1. NaLiH4O2BrI (Pm), at 8 GPa: r2SCAN+D3(BJ) (remark: without LO-TO splitting) highest phonon wavenumber at q = 0 (without LO–TO splitting) 3510 cm-1
2. HgZn3STe3 (R3m): PBEsol (remark: without LO-TO splitting) highest phonon wavenumber at q = 0 (without LO–TO splitting) 302 cm-1
3. strontium iridium iron boride (SrIrFeB2) (#119): r2SCAN (remark: without LO-TO splitting) highest phonon wavenumber at q = 0 (without LO–TO splitting) 666 cm-1
4. Mg2CdZnTe4 (P-4m2), +1% biaxial strain in the (110) plane: PBEsol (remark: without LO-TO splitting) highest phonon wavenumber at q = 0 (without LO–TO splitting) 287 cm-1